[BEEF-vdW] L10 VIr in No. 123, cadmium substitutional on iridium (Cd_Ir), 1 in every 16 substituted: N(E) within ~0.4 eV of EF = 0.974 states/eV per atom
[HSE06 hybrid DFT] NbS in P-3m1, Sn substituting for Nb, 1 in 18: N(E) within ~0.4 eV of EF = 0.460 states/eV per atom
[SOGGA] AuCu2AlS4 in I-42m: N(E) within ~0.4 eV of EF = 0.599 states/eV per atom
[r2SCAN meta-GGA] Ru₃Pt in No. 194, copper substitutional on ruthenium (Cu_Ru), 1 in every 18 substituted: N(E) within ~0.4 eV of EF = 1.051 states/eV per atom
[r2SCAN+rVV10] Mn₃Fe₃Ge₂ in No. 187: N(E) within ~0.4 eV of EF = 0.727 states/eV per atom, spin polarization ratio near the Fermi energy = -33.52 %, maximum spin magnetic moment on a single atom = 3.378 μ_B
[r2SCAN+rVV10] ε-Fe2N-type tungsten semicarbide: N(E) within ~0.4 eV of EF = 0.524 states/eV per atom
[HISS] Co₂AgS₄ in No. 141: N(E) within ~0.4 eV of EF = 0.324 states/eV per atom
[HSE06 hybrid DFT] W₂TiVO₈ in No. 10, neutral oxygen vacancy (Vac_O) (next to 2 Ti and 1 W), supercell of 24 atoms (remark: not the ground state): N(E) within ~0.4 eV of EF = 0.112 states/eV per atom, spin polarization ratio near the Fermi energy = 62.36 %, total magnetic moment per cell = 8 μ_B, maximum spin magnetic moment on a single atom = 1.899 μ_B
[HSE06 hybrid DFT] Mg₃Rh₂PdIn₃ in No. 189, neutral palladium-on-indium antisite defect (Pd_In), supercell of 27 atoms: N(E) within ~0.4 eV of EF = 0.363 states/eV per atom
[mBEEF] Cr3Si-type V₃As: N(E) within ~0.4 eV of EF = 0.714 states/eV per atom
[r2SCAN meta-GGA] Ni2In-type MnCoGe, iron substitutional on manganese (Fe_Mn), 8.33% Fe substitution: N(E) within ~0.4 eV of EF = 0.485 states/eV per atom, spin polarization ratio near the Fermi energy = -12.94 %, total magnetic moment per cell = 51.23 μ_B, maximum spin magnetic moment on a single atom = 3.666 μ_B
[DFT-LDA] In₅N₂As₃ in No. 8, sulfur substitutional on nitrogen (S_N), 1 in every 6 substituted: N(E) within ~0.4 eV of EF = 0.139 states/eV per atom
[HSE06 hybrid DFT] TaFe₄Cd in No. 216: N(E) within ~0.4 eV of EF = 0.542 states/eV per atom, spin polarization ratio near the Fermi energy = -39.87 %, maximum spin magnetic moment on a single atom = 2.783 μ_B
[GAM] Co₃NiP₄ in No. 6, iron substitutional on cobalt (Fe_Co) (site 1 of 3), 1 in every 12 substituted (remark: doubtful: it relaxed to a cell whose proportions differ from the given one's by over 8%): N(E) within ~0.4 eV of EF = 0.516 states/eV per atom
[HISS] In₆N₂P₃Sb in No. 6: N(E) within ~0.4 eV of EF = 0.059 states/eV per atom
[AM05] TaPd in No. 129, antimony substitutional on tantalum (Sb_Ta), 1 in every 16 substituted: N(E) within ~0.4 eV of EF = 0.533 states/eV per atom
[r2SCAN+SOC] Sc₂Au₃In in No. 164, neutral scandium vacancy (V_Sc) (next to 8 Au and 6 In), supercell of 36 atoms: N(E) within ~0.4 eV of EF = 0.477 states/eV per atom
[DFT-LDA] CoNi₅Ge₂ in No. 55, zinc substitutional on germanium (Zn_Ge), 1 in every 8 substituted: N(E) within ~0.4 eV of EF = 1.003 states/eV per atom, spin polarization ratio near the Fermi energy = -30.18 %, total magnetic moment per cell = 6.284 μ_B, maximum spin magnetic moment on a single atom = 0.870 μ_B
[r2SCAN+rVV10] RhCo₂Ag in No. 156, zinc substitutional on cobalt (Zn_Co) (next to 9 Co and 3 Rh), 1 in every 18 substituted (remark: doubtful: the cells may differ in a second way, such as a distortion that only some of them made, so their differences needn't come from the stated change): N(E) within ~0.4 eV of EF = 0.700 states/eV per atom
[OFR2] Ta2W3Si10 in C2/m: N(E) within ~0.4 eV of EF = 0.231 states/eV per atom
[DFT (PBEsol)] Sc2Rh4Cu2B in I4/mmm, neutral Sc-on-Cu antisite, 36-atom cell: N(E) within ~0.4 eV of EF = 0.258 states/eV per atom
[WC] La₆Ru₂Zn in No. 12, gallium substitutional on zinc (Ga_Zn), 1 in every 4 substituted: N(E) within ~0.4 eV of EF = 1.006 states/eV per atom
[r2SCAN+D3(BJ)-ATM] ZrReSe₄, two-dimensional structure: N(E) within ~0.4 eV of EF = 0.467 states/eV per atom
[r2SCAN+SOC] ordered Hf₀.₅Ti₂.₅NbN₄ in No. 139, neutral interstitial nitrogen (Nᵢ), supercell of 32 atoms: N(E) within ~0.4 eV of EF = 0.394 states/eV per atom